Calculated properties

Q: What does transition-state theory with Eckart tunneling on CCSD(T)//ωB97X-D3(BJ) give for the vapor-phase conversion of TaF5 and BCl3 into TaClF4 and BCl2F by exchange of ligands (remark: not checked against measurements; overstated, as the saddle lies below the reactants; its basis overbinds saddles with such heavy atoms, so the barrier is probably too low)?
A: The log10 of the bimolecular rate constant in cm³/(molecule·s) at 100 °C (high-pressure limit) is -11.1, the log10 of the bimolecular rate constant in cm³/(molecule·s) at 200 °C (high-pressure limit) is -11.9, the log10 of the bimolecular rate constant in cm³/(molecule·s) at 300 °C (high-pressure limit) is -12.3 and the log10 of the bimolecular rate constant in cm³/(molecule·s) at 400 °C (high-pressure limit) is -12.6.

Q: What does transition-state theory with Eckart tunneling on PBE0-D3(BJ)//ωB97X-D3(BJ) give for the gas-phase reaction SiCl3(CH2CH2CH3) + SiH(NH2)3 → SiHCl2(CH2CH2CH3) + SiCl(NH2)3 (second reactant: a molecular model of a hydride on nitride; surface modeled: silicon nitride) (remark: not checked against measurements)?
A: The log10 of the bimolecular rate constant in cm³/(molecule·s) at 100 °C (high-pressure limit) is -32.3, the log10 of the bimolecular rate constant in cm³/(molecule·s) at 200 °C (high-pressure limit) is -28.9, the log10 of the bimolecular rate constant in cm³/(molecule·s) at 300 °C (high-pressure limit) is -26.6 and the log10 of the bimolecular rate constant in cm³/(molecule·s) at 400 °C (high-pressure limit) is -25.0.

Task: estimate the transition-state theory with Eckart tunneling on PW6B95-D3(BJ)//ωB97X-D3(BJ) result for the gas-phase protolysis NbCl5 + CH3CH(CH3)OH → Nb(CH3CH(CH3)O)Cl4 + HCl (remark: the same calculation in ωB97M-V missed its lab check on rates; overstated, as the saddle lies below the reactants).
Answer: log10 of the bimolecular rate constant in cm³/(molecule·s) at 100 °C (high-pressure limit) -14.4, log10 of the bimolecular rate constant in cm³/(molecule·s) at 200 °C (high-pressure limit) -14.5, log10 of the bimolecular rate constant in cm³/(molecule·s) at 300 °C (high-pressure limit) -14.6 and log10 of the bimolecular rate constant in cm³/(molecule·s) at 400 °C (high-pressure limit) -14.7

Task: estimate the transition-state theory with Eckart tunneling on r2SCAN-D4//ωB97X-D3(BJ) (ωB97X-V for some structures) result for the gas-phase reaction MoOF4 + Si(OH)3(Si(OH)3) → MoO(Si(OH)3)F3 + SiF(OH)3 (second reactant: a molecular model of an oxygen vacancy, which is an Si-Si bond; surface modeled: silica) (remark: not checked against measurements; another of the model's groups binds in the highest saddle, which may lie too low).
Answer: log10 of the bimolecular rate constant in cm³/(molecule·s) at 100 °C (high-pressure limit) -24.2, log10 of the bimolecular rate constant in cm³/(molecule·s) at 200 °C (high-pressure limit) -22.6, log10 of the bimolecular rate constant in cm³/(molecule·s) at 300 °C (high-pressure limit) -21.4 and log10 of the bimolecular rate constant in cm³/(molecule·s) at 400 °C (high-pressure limit) -20.6

Task: estimate the transition-state theory with Eckart tunneling on ωB97M-V//ωB97X-D3(BJ) result for the gas-phase oxidative addition RhCp + CH4 → RhH(CH3)Cp (remark: this method missed its lab check on rates; needs a change of spin, so may be far slower; may be far slower at low pressure).
Answer: base-10 logarithm of the bimolecular rate constant in cm³ molecule⁻¹ s⁻¹ for the singlet path at 100 °C in the high-pressure limit -14.9, base-10 logarithm of the bimolecular rate constant in cm³ molecule⁻¹ s⁻¹ for the singlet path at 200 °C in the high-pressure limit -14.4, base-10 logarithm of the bimolecular rate constant in cm³ molecule⁻¹ s⁻¹ for the singlet path at 300 °C in the high-pressure limit -14.1 and base-10 logarithm of the bimolecular rate constant in cm³ molecule⁻¹ s⁻¹ for the singlet path at 400 °C in the high-pressure limit -13.8

Task: estimate the transition-state theory with Eckart tunneling on r2SCAN-D4//ωB97X-D3(BJ) result for the gas-phase reaction WCl5 + SiF(OH)(OSiH3)2 → W(OSiF(OSiH3)2)Cl4 + HCl (second reactant: a molecular model of a silanol beside a fluoride; surface modeled: silica) (remark: not checked against measurements; overstated, as the saddle lies below the reactants; strong spin-orbit coupling is left out).
Answer: log10 of the bimolecular rate constant in cm³/(molecule·s) at 100 °C (high-pressure limit) -15.8, log10 of the bimolecular rate constant in cm³/(molecule·s) at 200 °C (high-pressure limit) -16.0, log10 of the bimolecular rate constant in cm³/(molecule·s) at 300 °C (high-pressure limit) -16.1 and log10 of the bimolecular rate constant in cm³/(molecule·s) at 400 °C (high-pressure limit) -16.1

Task: estimate the transition-state theory with Eckart tunneling on r2SCAN-D4//ωB97X-D3(BJ) result for the protonolysis channel of the gas-phase TiBr4 + CH3CH(CH3)OH reaction leading to Ti(CH3CH(CH3)O)Br3 + HBr (remark: the same calculation in ωB97M-V missed its lab check on rates).
Answer: log10 of the bimolecular rate constant in cm³/(molecule·s) at 100 °C (high-pressure limit) -15.3, log10 of the bimolecular rate constant in cm³/(molecule·s) at 200 °C (high-pressure limit) -15.2, log10 of the bimolecular rate constant in cm³/(molecule·s) at 300 °C (high-pressure limit) -15.1 and log10 of the bimolecular rate constant in cm³/(molecule·s) at 400 °C (high-pressure limit) -15.0

Task: estimate the transition-state theory with Eckart tunneling on r2SCAN-D4//ωB97X-D3(BJ) result for the AlH(CH2)(CH3) + HCl abstraction channel of the gas-phase Cl + AlH(CH3)2 reaction (remark: in ωB97M-V at 300 °C it's limited by collisions, so only an upper bound; overstated, as the saddle lies below the reactants; the pair may be trapped as a complex).
Answer: log10 of the bimolecular rate constant in cm³/(molecule·s) at 100 °C (high-pressure limit) -9.3, log10 of the bimolecular rate constant in cm³/(molecule·s) at 200 °C (high-pressure limit) -9.3, log10 of the bimolecular rate constant in cm³/(molecule·s) at 300 °C (high-pressure limit) -9.2 and log10 of the bimolecular rate constant in cm³/(molecule·s) at 400 °C (high-pressure limit) -9.2

Task: estimate the transition-state theory with Eckart tunneling on CCSD(T)//ωB97X-D3(BJ) result for RhCl(CO)2 + Si2H6 → Rh(SiH3)(CO)2 + SiH3Cl (silylation, gas phase) (remark: not checked against measurements; in ωB97M-V at 300 °C it's limited by collisions, so only an upper bound; overstated, as the saddle lies below the reactants; its basis overbinds saddles with such heavy atoms, so the barrier is probably too low).
Answer: log10 of the bimolecular rate constant in cm³/(molecule·s) at 100 °C (high-pressure limit) -9.5, log10 of the bimolecular rate constant in cm³/(molecule·s) at 200 °C (high-pressure limit) -9.4, log10 of the bimolecular rate constant in cm³/(molecule·s) at 300 °C (high-pressure limit) -9.4 and log10 of the bimolecular rate constant in cm³/(molecule·s) at 400 °C (high-pressure limit) -9.4

Task: estimate the transition-state theory with Eckart tunneling on ωB97M-V//ωB97X-D3(BJ) result for the gas-phase ligand exchange SiH3N(CH3)2 + AlH(CH3)2 → SiH4 + Al(N(CH3)2)(CH3)2 (remark: not checked against measurements; overstated, as the saddle lies below the reactants).
Answer: log10 of the bimolecular rate constant in cm³/(molecule·s) at 100 °C (high-pressure limit) -10.5, log10 of the bimolecular rate constant in cm³/(molecule·s) at 200 °C (high-pressure limit) -11.6, log10 of the bimolecular rate constant in cm³/(molecule·s) at 300 °C (high-pressure limit) -12.3 and log10 of the bimolecular rate constant in cm³/(molecule·s) at 400 °C (high-pressure limit) -12.8

Q: What does transition-state theory with Eckart tunneling on PBE0-D3(BJ)//ωB97X-D3(BJ) give for the gas-phase silylation Ir(acac)(CO)2 + SiH2Cl2 → Ir(SiHCl2)(CO)2 + Hacac (Hacac: acetylacetone (enol), acac: acetylacetonate) (remark: not checked against measurements)?
A: The log10 of the bimolecular rate constant in cm³/(molecule·s) at 100 °C (high-pressure limit) is -26.2, the log10 of the bimolecular rate constant in cm³/(molecule·s) at 200 °C (high-pressure limit) is -23.7, the log10 of the bimolecular rate constant in cm³/(molecule·s) at 300 °C (high-pressure limit) is -22.0 and the log10 of the bimolecular rate constant in cm³/(molecule·s) at 400 °C (high-pressure limit) is -20.8.

Q: What does transition-state theory with Eckart tunneling on ωB97M-V//ωB97X-D3(BJ) give for the gas-phase reaction SiCl(CH3)3 + cyclo[NHSiH2NHSiH2] → Si(CH3)3(NHSiH2NHSiH2Cl) (second reactant: a molecular model of a silazane ring of two Si; surface modeled: silicon nitride) (remark: not checked against measurements; a structure keeps a stray imaginary mode)?
A: The log10 of the bimolecular rate constant in cm³/(molecule·s) at 100 °C (high-pressure limit) is -28.3, the log10 of the bimolecular rate constant in cm³/(molecule·s) at 200 °C (high-pressure limit) is -25.6, the log10 of the bimolecular rate constant in cm³/(molecule·s) at 300 °C (high-pressure limit) is -23.8 and the log10 of the bimolecular rate constant in cm³/(molecule·s) at 400 °C (high-pressure limit) is -22.6.